We ran r2SCAN meta-GGA on interfacial Pd in the Cu(111)/N-TiN(111) coincidence interface (N-terminated TiN) (interfacial solute density of one atom per 0.66 nm², 4:3 surface cells in coincidence at 30°, TiN side strained by -2.4% and -2.4%) (remark: this method missed its lab check; an idealized interface, with no sites tried inside the TiN) and found that its ΔW_sep per solute atom (Rice-Wang), solute on the Cu fracture surface, negative for embrittlement is -0.19 eV and its change in work of separation per unit area (solute on the Cu fracture surface) is -0.05 J m⁻².